tetragonal Ni₃P(110) on a cubic Ca₄Al₆O₁₃(100) substrate by r2SCAN+rVV10 with HSE06 band edges (remark: this method failed a lab check: a barrier's change between two metals on one substrate) => n-type Schottky barrier 1.93 eV, p-type Schottky barrier 3.67 eV
Fm-3m Th(100) on P42/nmc HgI2(001) by r2SCAN+rVV10 with HSE06 band edges (remark: this method failed a lab check: a barrier's change between two metals on one substrate) => n-type Schottky barrier 0.03 eV, p-type Schottky barrier 1.73 eV
hexagonal Ti(0001) on an orthorhombic Cu₂HgSiSe₄(010) substrate by r2SCAN+rVV10 with HSE06 band edges (remark: this method failed a lab check: a barrier's change between two metals on one substrate) => n-type Schottky barrier 0.50 eV, p-type Schottky barrier 0.54 eV
NiAl(110) on ZrO2(001) (tetragonal zirconia structure) by r2SCAN+rVV10 with HSE06 band edges => n-type Schottky barrier 1.03 eV